According to r²SCAN+U+rVV10, Mn2Cl5 (C2/c) has a volume of 22.2 Å^3/atom.

According to GGA-PBE, LiAgGeO3 (P21) has a ρ of 5.05 g/cc, a formation energy with respect to competing phases of 23 meV atom⁻¹ and an energy of cohesion of 4.26 eV atom⁻¹.